1. CuMo3 in P2/m, #10: HSE06 enthalpy of formation 0.28 eV per atom
2. AsBaFMg in P4/nmm, #129: PET-MAD-S 1.6 (machine-learned potential) enthalpy of formation -2.35 eV per atom